Q: What does MACE-MPA-0 (machine-learned potential) give for niobium nickel boride (NbNiB) (P-62m)?
A: The elastic constant C44 is 143.4 GPa, the Poisson's ratio (Hill average) is 0.294, the longitudinal speed of sound in a polycrystal is 6.695 km/s, the transverse speed of sound in a polycrystal is 3.619 km/s and the elastic Debye temperature is 539.3 K.

Task: estimate the GGA-PBEsol result for In4Ga2P5As (P3m1).
Answer: elastic constant C44 31.22 GPa, Poisson's ratio (Hill average) 0.281, Vickers hardness (empirical estimate) 5.255 GPa, longitudinal speed of sound in a polycrystal 4.899 km/s, transverse speed of sound in a polycrystal 2.702 km/s and elastic Debye temperature 310.6 K

Task: estimate the GGA-PBEsol result for AgFe2IO6 (R3).
Answer: elastic constant C44 -0.29 GPa and largest spin moment on one atom 3.522 μB

Q: What does GGA-PBEsol give for MgSc2In intermetallic (Fm-3m)?
A: The elastic constant C44 is 71.60 GPa and the Poisson's ratio (Hill average) is 0.272.

Q: What does PET-OMat-S (machine-learned potential) give for Rh3Zn2In intermetallic (P4/mmm)?
A: The elastic constant C44 is 84.44 GPa, the Poisson's ratio (Hill average) is 0.308, the longitudinal speed of sound in a polycrystal is 4.932 km/s, the transverse speed of sound in a polycrystal is 2.599 km/s and the elastic Debye temperature is 352.1 K.

Q: What does PET-MAD-S 1.6 (machine-learned potential) give for CsRbAg2S2 (P4mm)?
A: The elastic constant C44 is 11.31 GPa, the Poisson's ratio (Hill average) is 0.281, the longitudinal speed of sound in a polycrystal is 2.821 km/s, the transverse speed of sound in a polycrystal is 1.557 km/s and the elastic Debye temperature is 172.4 K.

Q: What does PET-OMat-S (machine-learned potential) give for yttrium platinum palladium phosphide (Y2PtPdP2) (P-6m2)?
A: The elastic constant C44 is 45.70 GPa, the Poisson's ratio (Hill average) is 0.329, the longitudinal speed of sound in a polycrystal is 4.790 km/s, the transverse speed of sound in a polycrystal is 2.420 km/s and the elastic Debye temperature is 302.3 K.

Task: estimate the MACE-MPA-0 (machine-learned potential) result for Co2PdAl3 (P4/mmm).
Answer: elastic constant C44 104.1 GPa, Poisson's ratio (Hill average) 0.306, longitudinal speed of sound in a polycrystal 6.489 km/s, transverse speed of sound in a polycrystal 3.431 km/s and elastic Debye temperature 492.2 K

Task: estimate the PET-OMat-S (machine-learned potential) result for Ta2MoRh (P4/mmm).
Answer: elastic constant C44 75.74 GPa, Poisson's ratio (Hill average) 0.341, longitudinal speed of sound in a polycrystal 4.839 km/s, transverse speed of sound in a polycrystal 2.378 km/s and elastic Debye temperature 312.1 K

Task: estimate the PET-OMAD-S (machine-learned potential) result for BeZnS2 (I-42d).
Answer: elastic constant C44 60.81 GPa, Poisson's ratio (Hill average) 0.265, longitudinal speed of sound in a polycrystal 6.468 km/s, transverse speed of sound in a polycrystal 3.659 km/s and elastic Debye temperature 476.1 K

Q: What does GGA-PBEsol give for Cd2ZnS2Te (P3m1)?
A: The elastic constant C44 is 15.88 GPa, the Poisson's ratio (Hill average) is 0.353, the longitudinal speed of sound in a polycrystal is 3.871 km/s, the transverse speed of sound in a polycrystal is 1.846 km/s and the elastic Debye temperature is 209.5 K.

Q: What does MACE-MPA-0 (machine-learned potential) give for HfTiMnRh intermetallic (P4mm)?
A: The elastic constant C44 is 64.98 GPa, the Poisson's ratio (Hill average) is 0.309, the longitudinal speed of sound in a polycrystal is 5.048 km/s, the transverse speed of sound in a polycrystal is 2.655 km/s and the elastic Debye temperature is 357.1 K.

Task: estimate the GGA-PBEsol result for indium aluminum antimonide (In4AlSb5) (I-4m2).
Answer: elastic constant C44 28.61 GPa, Poisson's ratio (Hill average) 0.288, Vickers hardness (empirical estimate) 3.324 GPa, longitudinal speed of sound in a polycrystal 3.688 km/s, transverse speed of sound in a polycrystal 2.012 km/s and elastic Debye temperature 207.4 K

Task: estimate the Stillinger-Weber (force field) result for mercury zinc telluride (Hg5Zn2Te7) (I-4m2).
Answer: elastic constant C44 17.60 GPa, Poisson's ratio (Hill average) 0.345, longitudinal speed of sound in a polycrystal 2.967 km/s, transverse speed of sound in a polycrystal 1.444 km/s and elastic Debye temperature 152.0 K

Task: estimate the r²SCAN result for MnNiGa intermetallic (I4mm) (remark: doubtful).
Answer: elastic constant C44 84.59 GPa, Poisson's ratio (Hill average) 0.330, longitudinal speed of sound in a polycrystal 4.883 km/s, transverse speed of sound in a polycrystal 2.462 km/s and elastic Debye temperature 349.3 K

Task: estimate the MACE-MPA-0 (machine-learned potential) result for AgZnNO4 (I-4) (remark: doubtful: the cell is unstable against strain in DFT).
Answer: elastic constant C44 16.04 GPa, Poisson's ratio (Hill average) 0.400, longitudinal speed of sound in a polycrystal 4.783 km/s, transverse speed of sound in a polycrystal 1.951 km/s and elastic Debye temperature 278.2 K

Q: What does Stillinger-Weber (force field) give for cadmium mercury zinc sulfide (CdHg3Zn4S8) (P3m1)?
A: The elastic constant C44 is 24.35 GPa, the Poisson's ratio (Hill average) is 0.339, the longitudinal speed of sound in a polycrystal is 4.645 km/s, the transverse speed of sound in a polycrystal is 2.291 km/s and the elastic Debye temperature is 272.1 K.

Q: What does PET-MAD-S 1.6 (machine-learned potential) give for beryllium cadmium zinc telluride (Be2CdZn2Te5) (I-4m2)?
A: The elastic constant C44 is 31.61 GPa, the Poisson's ratio (Hill average) is 0.273, the longitudinal speed of sound in a polycrystal is 3.877 km/s, the transverse speed of sound in a polycrystal is 2.166 km/s and the elastic Debye temperature is 238.4 K.

Q: What does PET-OMat-S (machine-learned potential) give for Zn4SeTe3 (P3m1)?
A: The elastic constant C44 is 17.89 GPa, the Poisson's ratio (Hill average) is 0.296, the longitudinal speed of sound in a polycrystal is 3.699 km/s, the transverse speed of sound in a polycrystal is 1.991 km/s and the elastic Debye temperature is 217.7 K.

Q: What does PET-OMat-S (machine-learned potential) give for sodium platinum selenide (NaPt2Se3) (R-3m)?
A: The elastic constant C44 is 4.75 GPa, the Poisson's ratio (Hill average) is 0.313, the longitudinal speed of sound in a polycrystal is 2.397 km/s, the transverse speed of sound in a polycrystal is 1.251 km/s and the elastic Debye temperature is 144.9 K.

Task: estimate the SevenNet-0 (machine-learned potential) result for Mg9InGa2 intermetallic (P4/mmm).
Answer: elastic constant C44 6.43 GPa, Poisson's ratio (Hill average) 0.408, longitudinal speed of sound in a polycrystal 4.018 km/s, transverse speed of sound in a polycrystal 1.581 km/s and elastic Debye temperature 192.3 K

Task: estimate the r²SCAN result for Fe2RuZn3 (P4/mmm).
Answer: elastic constant C44 78.34 GPa and largest spin moment on one atom 2.887 μB

Q: What does PET-OMat-S (machine-learned potential) give for Ru3NiSi2 (P-4m2)?
A: The elastic constant C44 is 25.63 GPa, the Poisson's ratio (Hill average) is 0.406, the longitudinal speed of sound in a polycrystal is 5.649 km/s, the transverse speed of sound in a polycrystal is 2.249 km/s and the elastic Debye temperature is 312.4 K.

Task: estimate the PET-OMat-S (machine-learned potential) result for yttrium gold zinc germanide (YAuZn2Ge) (I4mm).
Answer: elastic constant C44 37.58 GPa, Poisson's ratio (Hill average) 0.307, longitudinal speed of sound in a polycrystal 4.003 km/s, transverse speed of sound in a polycrystal 2.114 km/s and elastic Debye temperature 262.6 K